With GGA-PBEsol, we obtain for MgCdZnS3 in Imm2 a direction-averaged hole mass m_h (harmonic mean) of 0.466 mₑ, a G_H of 21.59 GPa, a polycrystalline Young's modulus (Hill) of 58.33 GPa, a polycrystalline Poisson's ratio ν (Hill average) of 0.351 and an isotropic aggregate V_P of 5.008 km/s.
Calculations on TiSi4C5 in I-4m2 with GFN1-xTB (tight binding) yield a direction-averaged hole mass m_h (harmonic mean) of 1.095 mₑ, a G_H of 92.61 GPa, a polycrystalline Young's modulus (Hill) of 238.7 GPa, a C11 of 373.0 GPa and a C12 of 72.27 GPa.